Simulation summary

hexagonal ZnS
functional: DD-PBE0
theoretical smallest direct gap: 3.478 eV
experiment: band gap 3.91 eV (2H, 2 K, gap at Gamma)

LaMnCoGe2 (space group I-4m2, tetragonal)
functional: r2SCAN+rVV10
net magnetic moment: 1.01 μB/atom